First-principles data

Au5Sn4 intermetallic (space group I4/m), (101) facet, 11.3 Å film by DFT-HSE06 → calculated Eg 0.0 eV
Sc6Al2N (scandium aluminum nitride) (space group Fm-3m) by DFT-r2SCAN → mean density of states in a window of roughly ±0.4 eV centred on EF 0.857 states/eV per atom, VRH shear modulus G 56.16 GPa, Hill-averaged Young's modulus 137.4 GPa, elastic stiffness constant C11 133.6 GPa, elastic stiffness constant C12 57.57 GPa, elastic stiffness constant C44 72.97 GPa
Sr6GeN2 (010) surface (space group C2/m), 10.5 Å film by HSEsol → workfunction 2.5 eV
Ti8C4O3 (space group C2/m), sulfur substitutional on carbon (site 3 of 3), 1 in 8 by DFT-r2SCAN → mean density of states in a window of roughly ±0.4 eV centred on EF 0.449 states/eV per atom